(11-20) rhombohedral PtTe surface (R-3m), thickness t = 7.9 Å; AM05 (remark: doubtful: it includes the strain energy of another functional's geometry); surface energy: 0.81 J/m2
(0 1 0) monoclinic Ga2Al3NP4 surface (Cm), thickness t = 3.7 Å; SevenNet-0 (machine-learned potential); surface energy: 0.54 J/m2
(0 0 1) cubic SnOS surface (P213), thickness t = 8.6 Å; MACE-MPA-0 (machine-learned potential); surface energy: 0.74 J/m2
L12 Fe3Pt (Pm-3m), (111) surface, 6.5 Å film; GGA-PBE; surface energy: 1.91 J/m2
(1 1 0) orthorhombic AlRhCo2 surface (Pmmm), thickness t = 6.3 Å; PET-OMat-S (machine-learned potential); surface energy: 1.57 J/m2
Cd3SSeTe (Imm2), (100) surface, 4.4 Å film; MACE-MPA-0 (machine-learned potential); surface energy: 0.19 J/m2
(0 1 0) orthorhombic CoNiF4 surface (Cmmm), thickness t = 10.0 Å; CHGNet 0.3.0 (machine-learned potential); surface energy: 0.39 J/m2
(1 1 0) zinc-blende aluminum arsenide surface (F-43m), thickness t = 18.1 Å; r²SCAN+D3(BJ) (remark: doubtful: it includes the strain energy of another functional's geometry); surface energy: 1.01 J/m2
(1 1 1) cubic copper(I) oxide surface (Pn-3m), thickness t = 7.3 Å; PBEsol+U (remark: doubtful: it includes the strain energy of another functional's geometry); surface energy: 0.98 J/m2
(0 1 0) monoclinic SnGe2Te3 surface (Cm), thickness t = 8.6 Å; PW91 (remark: doubtful: it includes the strain energy of another functional's geometry); surface energy: 0.21 J/m2
Fe3Co (Cmmm), (010) surface, 7.9 Å film; EAM (force field); surface energy: 1.60 J/m2
(11-20) rhombohedral CdGePAs surface (R3m), thickness t = 4.1 Å; r²SCAN; surface energy: 0.24 J/m2